Within HSE06-D3//r2SCAN+rVV10, Si(100)-(2×1) with one F on each dimer atom and adsorbed F₂ (coverage 0.85 per nm², reacted: split into 2 × F (on Si), 1 F-F bond opened) (remark: not checked against measurements; other products may be lower) is found to have a reactive adsorption energy relative to the gas-phase molecule (negative = exothermic) of -8.24 eV.
Within rev-vdW-DF2//r2SCAN+rVV10, fluorinated wz-ZnO(101̄0) (11.9 F/nm²) with adsorbed HCOOH (coverage 0.75 per nm², reacted: split into CHO2 (on Zn) and H (on O), 1 O-H bond opened) (remark: not checked against measurements; the surface is metastable, as it has a lower form; other products may be lower) is found to have a reactive adsorption energy relative to the gas-phase molecule (negative = exothermic) of -0.93 eV.
hexafluoroacetylacetone (enol) adsorbed on Mo(110), with half a layer of O in threefold hollows (2×1) (coverage 0.89 per nm², reacted: split into C5HO2F6 (on Mo) and H (on O), 1 O-H bond opened) was studied in r2SCAN+rVV10 (remark: not checked against measurements; other products may be lower), where its reactive adsorption energy relative to the gas-phase molecule (negative = exothermic) equals -2.09 eV.
SOCl₂ adsorbed on the hydroxylated monoclinic ZrO₂ (1̄11) surface (4.5 bridging OH/nm²) (coverage 0.75 per nm², reacted: split into SO (on O and Zr), HCl (with H from the surface, on Zr) and Cl (on Zr), 2 S-Cl bonds opened) was studied in RPBE-D3//r2SCAN+rVV10 (remark: not checked against measurements; other products may be lower), where its reactive adsorption energy relative to the gas-phase molecule (negative = exothermic) equals -2.06 eV.
HBr on O-precovered Ir(111) (quarter monolayer, fcc hollows, 2×2 periodicity) (coverage 0.98 per nm², reacted: split into Br (on Ir) and H (on O), 1 Br-H bond opened) was studied in RPBE (remark: not checked against measurements; other products may be lower), where its reactive adsorption energy relative to the gas-phase molecule (negative = exothermic) equals -0.68 eV.
OH adsorbed on α-cristobalite SiO2(101) with 4.9 Si-CH3 per nm² (coverage 0.61 per nm², reacted: its O on 1 Si, CH3 came loose from the slab, and in the surface 1 Si-C bond opened) was studied in r2SCAN+rVV10 (remark: not checked against measurements; other products may be lower), where its reactive adsorption energy relative to the gas-phase molecule (negative = exothermic) equals -2.10 eV.
CoCp(CO)2 adsorbed on bare Rh(111) (coverage 1.01 per nm², reacted: split into CoC6H5O (on Rh) and CO (on Rh), 1 Co-C bond opened) was studied in vdW-DF2 (remark: the same calculation in r2SCAN+rVV10 missed its lab check; other products may be lower), where its reactive adsorption energy relative to the gas-phase molecule (negative = exothermic) equals -1.99 eV.
Within r2SCAN+rVV10, atomic N adsorbed on aminated monoclinic HfO2(001), with 3.8 bridging NH2 and 3.8 bridging OH per nm² (coverage 0.95 per nm², reacted: N2H2 (with NH2 from the surface, on Hf)) (remark: not checked against measurements; the surface is metastable, as it has a lower form; other products may be lower) is found to have a reactive adsorption energy relative to the gas-phase molecule (negative = exothermic) of -2.76 eV.
Within rev-vdW-DF2, imidazole adsorbed on W(110), with half a layer of O in threefold hollows (2×1) (coverage 0.88 per nm², reacted: split into C3H3N2 (on W) and H (on W), 1 C-H bond opened) (remark: not checked against measurements; other products may be lower) is found to have a reactive adsorption energy relative to the gas-phase molecule (negative = exothermic) of -2.19 eV.
Within rev-vdW-DF2//r2SCAN+rVV10, hexafluoroacetylacetone (enol) adsorbed on amorphous Si3N4 with 4.3 NH2 and 4.3 NH per nm² (coverage 0.86 per nm², reacted: split into C5HO2F6 (unbound) and H (on N), 1 O-H bond opened) (remark: not checked against measurements; one small patch, and a learned potential made the glass; the surface is metastable, as it has a lower form; other products may be lower) is found to have a reactive adsorption energy relative to the gas-phase molecule (negative = exothermic) of -1.33 eV.
Within RPBE-D3//r2SCAN+rVV10, the H₂O₂/Si₀.₅Ge₀.₅(100) adsorption system, clean p(2×2) substrate with buckled dimers (coverage 0.82 per nm², reacted: split into OH (on Ge and Si) and OH (on Si), 1 O-O bond opened) (remark: the same calculation in r2SCAN+rVV10 missed its lab check; one random arrangement of the alloy; other products may be lower) is found to have a reactive adsorption energy relative to the gas-phase molecule (negative = exothermic) of -5.44 eV.
Within HSE06-D3//r2SCAN+rVV10, NF₃ on amorphous Al₂O₃ bearing 7.2 nm⁻² F (coverage 0.90 per nm², reacted: split into NO (with O from the surface, unbound) and 3 × F (on Al), 3 F-N bonds opened) (remark: not checked against measurements; one small patch, and a learned potential made the glass; the surface is metastable, as it has a lower form; other products may be lower) is found to have a reactive adsorption energy relative to the gas-phase molecule (negative = exothermic) of -4.42 eV.